Formula & Space group & Method & Result \\
\hline
LiPN2 & Pna21 & DFT (r2SCAN) & net magnetization 0.00 μ_B/atom \\
RuNb2O5 & Imm2 & DFT (r2SCAN) & crystal density 5.17 g/cc; E$_{compound}$ − E$_{competing}$ phases 378 meV per atom; E$_{coh}$ 6.32 eV/atom \\